{"formula": "HfTiSi4", "sg": "Amm2", "case": "neutral missing Hf atom, 30-atom host supercell", "xc": "PBE", "mean outward shift of the defect site's first shell of neighbours [Å]": -0.127, "largest shift of a host atom [Å]": 0.232}